First-principles data

[r²SCAN] ZnAu3Sr2Ge4 (space group P-4m2): elastic tensor component C11 = 112 GPa, elastic tensor component C12 = 46.0 GPa, elastic tensor component C13 = 67.4 GPa, elastic tensor component C33 = 124 GPa, elastic tensor component C44 = 21.2 GPa, elastic tensor component C66 = 26.8 GPa
[r²SCAN] Ba3Sb2O7 (space group I4/mmm): elastic tensor component C11 = 202 GPa, elastic tensor component C12 = 65.4 GPa, elastic tensor component C13 = 71.9 GPa, elastic tensor component C33 = 198 GPa, elastic tensor component C44 = 47.8 GPa, elastic tensor component C66 = 56.4 GPa
[r²SCAN] Al5Ag (space group P-1): elastic tensor component C11 = 159 GPa, elastic tensor component C12 = 62.6 GPa, elastic tensor component C13 = 69.3 GPa, elastic tensor component C22 = 145 GPa, elastic tensor component C23 = 72.2 GPa, elastic tensor component C33 = 147 GPa
[r2SCAN+rVV10] C26H32Cd2N6O12 (space group P-1): elastic tensor component C44 = 14.5 GPa, elastic tensor component C55 = 5.7 GPa, elastic tensor component C66 = 11.8 GPa, elastic tensor component C14 = -0.3 GPa, elastic tensor component C15 = -0.3 GPa, elastic tensor component C16 = -1.4 GPa
[r²SCAN] molybdenum iron boride (Mo2FeB2) (space group Immm): elastic tensor component C11 = 470 GPa, elastic tensor component C12 = 162 GPa, elastic tensor component C13 = 214 GPa, elastic tensor component C22 = 525 GPa, elastic tensor component C23 = 147 GPa, elastic tensor component C33 = 529 GPa
[r²SCAN] Pd2RhTa (space group P4/mmm): elastic tensor component C11 = 365 GPa, elastic tensor component C12 = 214 GPa, elastic tensor component C13 = 176 GPa, elastic tensor component C33 = 368 GPa, elastic tensor component C44 = 139 GPa, elastic tensor component C66 = 163 GPa
[r²SCAN] aluminum oxyfluoride (AlOF) (space group Pnma): elastic tensor component C44 = 34.3 GPa, elastic tensor component C55 = 77.5 GPa, elastic tensor component C66 = 82.3 GPa
[r²SCAN] NiPtGe (space group P4/nmm): elastic tensor component C11 = 258 GPa, elastic tensor component C12 = 169 GPa, elastic tensor component C13 = 162 GPa, elastic tensor component C33 = 345 GPa, elastic tensor component C44 = 26.9 GPa, elastic tensor component C66 = 67.2 GPa
[r²SCAN] ZnCuAg2Ba2F14 (space group C2/c): elastic tensor component C44 = 18.6 GPa, elastic tensor component C55 = 20.2 GPa, elastic tensor component C66 = 27.8 GPa, elastic tensor component C15 = 0.2 GPa, elastic tensor component C25 = 1.4 GPa, elastic tensor component C35 = -1.1 GPa
[r²SCAN] strontium hexagallate (SrGa12O19) (space group P63/mmc): elastic tensor component C11 = 348 GPa, elastic tensor component C12 = 180 GPa, elastic tensor component C13 = 107 GPa, elastic tensor component C33 = 306 GPa, elastic tensor component C44 = 73.4 GPa
[r²SCAN] Ti8Mo2Ir (space group C2/m): elastic tensor component C46 = -2.1 GPa
[r²SCAN] PdRh4Mo5 (space group P4/mmm): elastic tensor component C11 = 560 GPa, elastic tensor component C12 = 78.6 GPa, elastic tensor component C13 = 199 GPa, elastic tensor component C33 = 442 GPa, elastic tensor component C44 = 179 GPa, elastic tensor component C66 = 72.0 GPa
[r2SCAN+rVV10] C8H13CdCl2N5O4 (space group P-1): elastic tensor component C45 = -2.0 GPa, elastic tensor component C46 = -0.8 GPa, elastic tensor component C56 = -1.5 GPa
[r2SCAN+rVV10] C6H7BrO4 (space group P21): elastic tensor component C44 = 7.8 GPa, elastic tensor component C55 = 3.8 GPa, elastic tensor component C66 = 2.9 GPa, elastic tensor component C15 = 0.6 GPa, elastic tensor component C25 = 1.4 GPa, elastic tensor component C35 = -0.7 GPa
[r2SCAN+rVV10] C16H14CaO8 (space group C2/c): elastic tensor component C46 = -0.2 GPa
[r2SCAN+rVV10] Cd2MgSe3 (space group Imm2): elastic tensor component C44 = 22.7 GPa, elastic tensor component C55 = 22.7 GPa, elastic tensor component C66 = 8.5 GPa
[r2SCAN+rVV10] CrTlTe2 (space group P-3m1): elastic tensor component C11 = 72.8 GPa, elastic tensor component C12 = 30.3 GPa, elastic tensor component C13 = 29.6 GPa, elastic tensor component C33 = 72.5 GPa, elastic tensor component C44 = 25.7 GPa, elastic tensor component C14 = -5.8 GPa
[r2SCAN+rVV10] C20H26CoF8N4O10 (space group P-1): elastic tensor component C24 = 1.6 GPa, elastic tensor component C25 = 1.2 GPa, elastic tensor component C26 = -2.0 GPa, elastic tensor component C34 = 8.0 GPa, elastic tensor component C35 = 0.5 GPa, elastic tensor component C36 = 1.3 GPa
[r²SCAN] CoNb (space group Cmcm): elastic tensor component C44 = 124 GPa, elastic tensor component C55 = 111 GPa, elastic tensor component C66 = 25.4 GPa
[r²SCAN] CrRh4Zn3 (space group P4/mmm): elastic tensor component C11 = 336 GPa, elastic tensor component C12 = 102 GPa, elastic tensor component C13 = 163 GPa, elastic tensor component C33 = 271 GPa, elastic tensor component C44 = 118 GPa, elastic tensor component C66 = 58.5 GPa
[r2SCAN+U] Ti2MgSi4O12 (space group P1): elastic tensor component C44 = 48.1 GPa, elastic tensor component C55 = 66.7 GPa, elastic tensor component C66 = 60.6 GPa, elastic tensor component C14 = 4.9 GPa, elastic tensor component C15 = -15.9 GPa, elastic tensor component C16 = -7.0 GPa
[r²SCAN] Ga3Co2Zr (space group P6/mmm): elastic tensor component C11 = 246 GPa, elastic tensor component C12 = 99.0 GPa, elastic tensor component C13 = 87.4 GPa, elastic tensor component C33 = 320 GPa, elastic tensor component C44 = 103 GPa
[r²SCAN] Co3VSe2S2 (space group Cmm2): elastic tensor component C11 = 65.1 GPa, elastic tensor component C12 = 29.8 GPa, elastic tensor component C13 = 13.0 GPa, elastic tensor component C22 = 95.0 GPa, elastic tensor component C23 = 22.6 GPa, elastic tensor component C33 = 87.6 GPa
[r2SCAN+U] BaTi8O16 (space group I-4): elastic tensor component C16 = -18.7 GPa
[r²SCAN] Cr6YS8 (space group R-3): elastic tensor component C15 = 7.1 GPa
[r²SCAN] Pb3AlF9·H2O (space group P-1): elastic tensor component C11 = 79.7 GPa, elastic tensor component C12 = 43.6 GPa, elastic tensor component C13 = 46.5 GPa, elastic tensor component C22 = 73.1 GPa, elastic tensor component C23 = 48.5 GPa, elastic tensor component C33 = 80.8 GPa
[r²SCAN] ZrNb(PO4)3 (space group R3c): elastic tensor component C11 = 211 GPa, elastic tensor component C12 = 108 GPa, elastic tensor component C13 = 83.3 GPa, elastic tensor component C33 = 74.0 GPa, elastic tensor component C44 = 53.9 GPa, elastic tensor component C14 = -14.3 GPa
[r²SCAN] CuNi3 (space group I4/mmm): elastic tensor component C11 = 272 GPa, elastic tensor component C12 = 171 GPa, elastic tensor component C13 = 174 GPa, elastic tensor component C33 = 267 GPa, elastic tensor component C44 = 131 GPa, elastic tensor component C66 = 127 GPa
[r²SCAN] Sc6SiAs2Te3 (space group C2/m): elastic tensor component C44 = 70.7 GPa, elastic tensor component C55 = 45.8 GPa, elastic tensor component C66 = 41.2 GPa, elastic tensor component C15 = 13.5 GPa, elastic tensor component C25 = -7.4 GPa, elastic tensor component C35 = -5.3 GPa
[r²SCAN] Zr2VN2 (space group C2/m): elastic tensor component C46 = -6.3 GPa
[r²SCAN] Sc6P2TeSe3 (space group C2/m): elastic tensor component C46 = -8.3 GPa
[r²SCAN] IrBi3O7 (space group P-1): elastic tensor component C45 = -16.1 GPa, elastic tensor component C46 = -4.9 GPa, elastic tensor component C56 = 4.2 GPa